When the gas-phase electron-impact dissociative ionization ZnCl(NSi2H6) + e⁻ → NSi2H6⁺ (rearranged) + ZnCl + 2e⁻ is calculated with ωB97M-V//ωB97X-D3(BJ) (remark: not checked against measurements), the thermochemical threshold at 0 K is 9.59 eV.
We ran DFT-r2SCAN on Mg-doped antipolar orthorhombic Pbca ZrO2 with 3.12% Mg on the cation sites and 1.56% charge-compensating O vacancies on the O sites (zero pressure, one Zr31MgO63 SQS) (remark: not checked against measurements) and found that its shortest axis of the pseudocubic unit cell is 5.043 Å, its middle pseudocubic lattice parameter is 5.109 Å and its pseudocubic long-axis length is 5.261 Å.
When the gas-phase reaction POF3 → PF3 + O is calculated with RPBE//PBE0-D3(BJ) (remark: not checked against measurements), the ΔH_rxn at 298 K is 516.2 kJ/mol.
When the gas-phase dissociation SF2Cl⁺ → SFCl + F⁺ is calculated with ωB97M-V//ωB97X-D3(BJ) (remark: not checked against measurements), the dissociation energy D_0 is 11.48 eV.
We ran rev-vdW-DF2 on r2SCAN+rVV10 geometries on one N2 molecule in AlN in the amorphous state (at the minimum-energy site of one simulation cell, centre 2.11 Å from the closest atom of the guest-free glass, closest contact N···Al = 1.90 Å) (remark: not checked against measurements; a learned potential made the glass; for the intact gas, which may also react with the glass; the gas is partly an ion, which semilocal DFT favours) and found that its insertion energy (from the gas phase, negative when bound) is 2.40 eV.
We ran DFT-HSE06 on the point defect Au_In in cubic InP in F-43m, No. 216 (net spin moment: 2 μB for charge 0, 1 μB for charge -1) (remark: the spin is unsure; such energies were too low in their lab check) and found that its vertical transition energy for radiative electron capture, initial charge state 0 is 0.74 eV, its vertical photoionization energy for electron emission from charge state -1 is 1.02 eV, its vertical photoluminescence energy for hole capture at charge -1 is 0.33 eV and its vertical photoionization energy for hole emission from charge state 0 is 0.61 eV.
We ran DFT-r2SCAN on interstitial oxygen in amorphous indium zinc oxide (In:Zn = 1:5) (Fermi energy at EC, chemical potential set by ½O2) (remark: a learned potential made the glass; not checked against measurements, and a related check on crystals missed) and found that its site-to-site variation (standard deviation) of ΔHf for the defect with charge 0 is 0.21 eV and its site-to-site variation (standard deviation) of ΔHf for the defect with charge -2 is 0.44 eV.
We ran rev-vdW-DF2//r2SCAN+rVV10 on the reaction HfBr2* + F* + SiBr4(g) → HfBr3* + SiFBr3(g) at a top Hf atom (originally bonded to 6 F) on amorphous HfOF2 (1.39 nm² cell) (remark: not checked against measurements; a state may be metastable; one site of one small amorphous model) and found that its ligand-uptake reaction energy is -0.04 eV.
We ran rev-vdW-DF2 on SiH4(ads) → SiH3(ads) + H(ads) on MoSi2(112) (tetragonal, Si termination, F precoverage 14.5 nm⁻²) (1.24 nm² surface supercell) (remark: the layer has a lower arrangement that the search missed; the barrier may be too high, as the path starts above the reactants' lowest state; the saddle has no imaginary mode on a rigid slab; the surface itself rearranges; the layer rearranges into a higher form than its reference, and a lower one may exist; may include a further rebuilding of the surface) and found that its Si-H separation at the saddle point for the dissociating bond is 2.46 Å, its total net Bader charge of the adsorbed species in the TS geometry is -0.01 e and its zero-point energy correction to the forward activation energy is 0.03 eV.
When wurtzite Al0.83Sc0.17N with 8.33% Gd on the cation sublattice (fully relaxed, one Al36Sc8Gd4N48 SQS, uniform switching through the layered hexagonal (P6_3/mmc) structure) is calculated with DFT-r2SCAN (remark: not checked against measurements), the polarization reversal barrier is 180.5 meV per formula unit and the end-point energy difference of the switching path (final minus initial) at fixed dopant arrangement is 3.8 meV per formula unit.
We ran scalar-relativistic MP2 on the Cu–Ag pair (neutral atoms, isolated) (spin treatment: unrestricted, state: lowest found) (remark: unlike r2SCAN's) and found that its Nα − Nβ at R = 1 Å is 0.00.
When the gas-phase dissociation MoO2(Me-amd)2 → MoO(Me-amd)2 + O (Me-amd: N,N'-dimethylacetamidinato) is calculated with B2GP-PLYP-D3(BJ)//ωB97X-D3(BJ) (remark: not checked against measurements), the bond strength (BDE, 0 K) is 5.40 eV.
We ran DFT (LDA) on Al/Ta co-substituted anatase TiO2 with 1 Al and 1 Ta on the Ti sublattice per 8 f.u. (lowest-energy config. found, stress = 0, SG P-42m, ideal anatase axes, a ≤ b) (remark: not checked against measurements) and found that its unit-cell edge length a is 3.739 Å, its lattice parameter b is 3.739 Å, its unit-cell dimension c is 9.511 Å and its V/Z is 33.25 Å^3.
We ran LAK on r2SCAN geometries on an O atom (bonded to 4 In; 3.50 Å from the defect) at interstitial H (charge -1; as a hydroxyl; nearest metals In at 2.6 Å, In at 2.6 Å, Zn at 2.7 Å, In at 2.8 Å and In at 2.8 Å) in amorphous In-Ga-Zn oxide (In:Ga:Zn = 4:1:1) (remark: such values missed their lab check; a learned potential made the glass; metals trap two of the electrons, and in HSE06 such forms are almost never as stable as charge +1; the sign means little, as η is near 1) and found that its C_Q(¹⁷O) is -2.57 MHz.
We ran r2SCAN ΔSCF on r2SCAN+rVV10 geometries on a C atom (bonded to H and 2 C, and to Mo of the surface; C-C 1.44 to 1.46 Å, C-surface Mo 2.46 Å) of intact adsorbed PhSH on bare Mo(110) (coverage 0.89 per nm²) (remark: not checked against measurements; at best metastable, as a reacted form is lower) and found that its core-level C 1s binding-energy shift (relative to C bonded to H and 2 C in gaseous PhSH, 1.39 and 1.40 Å from its heavy neighbours, after adding the adsorbate-free surface's work function) is -0.79 eV, its initial-state part of the C 1s shift (relative to C bonded to H and 2 C in gaseous PhSH, 1.39 and 1.40 Å from its heavy neighbours, after adding the adsorbate-free surface's work function) is 2.01 eV and its final-state (screening) part of the C 1s shift (relative to C bonded to H and 2 C in gaseous PhSH, 1.39 and 1.40 Å from its heavy neighbours, after adding the adsorbate-free surface's work function) is -2.80 eV.
We ran transition-state theory on optB88-vdW//r2SCAN+rVV10 on the reaction [C5H14NSi]* + Hf(NMe2)4 → NMe2* + [C5H14NSi]Hf(NMe2)3* (Hf(NMe2)4 = tetrakis(dimethylamido)hafnium) at a full inhibitor layer of (dimethylamino)trimethylsilane (bound by SiMe3(NMe2) → SiC5H14N* + ½ H2; 1.8 per nm²) on clean (111) facet of Pt (A = 1.67 nm², P = 10 Pa) (remark: not checked against measurements; the product can fall back, so it assumes a further step that takes 1 s; with estimated vibrations) and found that its log10 of the net rate per site in s⁻¹ at 150 °C, for this reaction in the absence of competing ones is -20.2, its log10 of the net rate per site in s⁻¹ at 250 °C, for this reaction in the absence of competing ones is -19.8 and its log10 of the net rate per site in s⁻¹ at 350 °C, for this reaction in the absence of competing ones is -19.6.
We ran DD-PBE0 on F occupying the oxygen site in amorphous 1:3:6 In-Ga-Zn oxide (in place of O that was bonded to Zn at 1.92 and 1.97 Å, Ga at 2.03 Å and In at 2.23 Å, Fermi energy at the conduction band edge, with respect to ½F2 and ½O2) (remark: a learned potential made the glass; not checked against measurements; one site in one model; a lower form of another sort isn't counted) and found that its energy of formation for charge state +1 is 0.02 eV.
We ran LAK on r2SCAN geometries on Mo-substituted In2O3 (Ia-3, 6.25% of the In sublattice, dopant concentration 1.9×10²¹ cm⁻³) (neutral impurity under periodic boundary conditions, site surrounded by 6 O, site-symmetry group -3, cell held at the undoped r2SCAN lattice, without spin-orbit coupling) (remark: not checked against measurements; another form is close in energy, and other methods may prefer it; dopant states pin the Fermi level, so the carrier count is an estimate) and found that its change in energy on doping of the lowest component of the split majority-spin conduction band edge is 0.070 eV, its spectral weight of the lowest level arising from conduction-band-edge splitting in the majority-spin channel is 77 %, its doping-induced shift of the second-lowest majority-spin CBM sublevel is 0.451 eV and its spectral weight of the second-lowest level into which the conduction band edge splits (majority spin) is 20 %.
When a C atom (in C2H3O; bonded to O and C, and to O of the surface) of reacted acetic acid (split into C2H3O (on Hf and O) and OH (on Hf)) on bare (001) surface of monoclinic HfO2 (surface coverage 0.95 nm⁻²) is calculated with r2SCAN ΔSCF on r2SCAN+rVV10 geometries (remark: its lab check passed, but had no case like this; the surface is metastable, as it has a lower form; other products may be lower; less sure, as electrons probably drifted into a level that the hole pulls down), the C 1s core ionization energy (relative to the vacuum level of the surface with no adsorbate, calibrated using one experimental peak) is 294.95 eV.
When the reaction RuCpEt(CO)2 → C9H9O2Ru* + H* (by C-H scission; RuCpEt(CO)2 = dicarbonyl(cyclopentadienyl)(ethyl)ruthenium) on clean C54-TiSi2(001) (1.57 nm² surface unit cell) is calculated with RPBE//r2SCAN+rVV10 (remark: r2SCAN+rVV10 missed its lab check on barriers; the slab has a lower form), the ΔE‡ relative to the separated reactants is 0.60 eV.
We ran DFT-PBEsol on wurtzite GaN with 16.7% Y on the cation sublattice ((0001)-oriented film at +3% epitaxial strain, biaxial, one Ga40Y8N48 special quasirandom structure, uniform switching through the hexagonal layered (h-BN-type) phase) (remark: not checked against measurements) and found that its polarization reversal barrier is 297.6 meV per formula unit and its end-point energy difference of the switching path (final minus initial) at fixed dopant arrangement is 0.1 meV per formula unit.
When ZnO (P63mc) with Sr on 6.25% of the Zn sites (2.6×10²¹ cm⁻³) (periodic array of neutral dopants, at the undoped r2SCAN lattice, no spin-orbit coupling) is calculated with DFT-r2SCAN (remark: not checked against measurements), the number of free carriers per dopant atom in the host bands is 0.00.
We ran LC-ωPBE-D3(BJ)/SMD//B3LYP-D4 on HF attack in aqueous solution that breaks the Si–Si bond of SiH2-Si on a (100)-type edge of a ten-atom silicon cage passivated with hydrogen (with 3 extra water molecules treated explicitly, 1 mol L⁻¹ etchant, direct pathway involving no adduct) (remark: this method missed its lab check) and found that its Gibbs free energy barrier at 25 °C (largest rise from the reactants or any preceding minimum) is 121.1 kJ/mol and its per-bond log10 TST rate (rate in s⁻¹) for 1 M etchant at T = 25 °C is -8.4.
We ran HSE06 on r2SCAN+rVV10 geometries on cation-codoped polar orthorhombic ZrO2 containing Gd (12.5% of cation sites) and Nb (12.5% of cation sites) (zero pressure, one Zr24Gd4Nb4O64 SQS) (remark: not checked against measurements; 4f levels left out) and found that its theoretical band-gap energy (counting any defect levels) is 4.60 eV.
When the metathesis reaction MoCl4 + SiH(CH3)3 → MoHCl3 + SiCl(CH3)3 in the gas phase is calculated with ωB97M-V//ωB97X-D3(BJ) (remark: not checked against measurements), the heat of reaction ΔH at 298 K is -17.8 kJ/mol, the ΔG_rxn (100 °C, 1 bar) is -22.5 kJ/mol, the ΔG_rxn (200 °C, 1 bar) is -24.3 kJ/mol, the ΔG_rxn (300 °C, 1 bar) is -26.2 kJ/mol and the ΔG_rxn (400 °C, 1 bar) is -28.3 kJ/mol.
When polar orthorhombic (Pca21) ZrO2 with Al on 6.25% of the cation sites and compensating vacancies on 1.56% of the O sites ((111) film at +2% biaxial strain, one quasi-random Zr30Al2O63 cell, single domain, axis 1 the long one and 3 along the polarization as counted from fluorite) is calculated with r2SCAN+rVV10 (remark: not checked against measurements; the polar phase is strongly distorted; functionals disagree widely), the out-of-plane d33,f of a substrate-clamped film is 1.60 pm/V.
When cubic ZrC is calculated with r2SCAN+rVV10//rev-vdW-DF2 (remark: not checked against measurements), the harmonic ΔG of formation at 200 °C is -1.043 eV per atom, the harmonic ΔG of formation at 300 °C is -1.039 eV per atom and the harmonic ΔG of formation at 400 °C is -1.035 eV per atom.
When the Cl-decorated •Ge≡Ge_3 center in the near-interface region of an Al2O3/Ge(001) stack (interface 2 (lower Ge(001) face in contact with Al2O3), 0.5 Å into the Ge) is calculated with HISS (remark: one site in one model; shallow levels aren't counted; a lower structure may be missing), the thermodynamically stable charge state across the entire band gap of Ge is 0.00 e.
We ran DFT-r2SCAN on slip by 1/2[1-10] on (111) in InAs in F-43m (in the shuffle set, with 2×10²⁰ free electrons per cm³) (remark: not checked against measurements) and found that its unstable stacking-fault energy, relaxed only along the normal is 847 mJ/m², its fractional slip displacement at the energy maximum, relaxed only along the plane normal is 0.5 and its peak restoring shear stress from the GSFE curve, normal-only relaxation is 6.57 GPa.
When one Kr atom in hydrogenated silicon nitride glass (SiN:H, H atomic fraction 20%) represented by Si44N62H26 (site of lowest insertion energy in one supercell, nearest atom of the unperturbed glass 2.78 Å from its center, tightest contact Kr–H 2.79 Å, thermal motion neglected) is calculated with r2SCAN+rVV10 (remark: the glass is a bond-switching model), the net atomic charge on Kr (Bader) is 0.00 e, the maximum atomic displacement of the glass is 0.03 Å and the distortion energy of the glass matrix is 0.00 eV.
When the reaction [C5H7O2]* + Ru(tmm)(CO)3 → [C5H7O2]Ru(tmm)(CO)2* + CO (Ru(tmm)(CO)3 = tricarbonyl(trimethylenemethane)ruthenium) at a full inhibitor layer of acetylacetone (enol) (bound by Hacac + OH* → C5H7O2* + H2O; 2.0 per nm²), less one molecule per cell, on amorphous TiO2 with 4.1 OH per nm² (1.46 nm² cell, gas at 10 Pa) is calculated with transition-state theory on optB88-vdW//r2SCAN+rVV10 (remark: not checked against measurements; an unconfirmed saddle; one patch of a glass that a learned potential made; with estimated vibrations), the log10 of the net rate per site in s⁻¹ at 150 °C, for this reaction in the absence of competing ones is -13.8, the log10 of the net rate per site in s⁻¹ at 250 °C, for this reaction in the absence of competing ones is -11.4 and the log10 of the net rate per site in s⁻¹ at 350 °C, for this reaction in the absence of competing ones is -9.7.
When isolated Ag atom on defective free-standing ML 1H-TaS2 (one V_S, upper S sublayer) (adsorbed from above, 47-atom sheet supercell) is calculated with rev-vdW-DF2, the Φ (atom side) is 5.80 eV.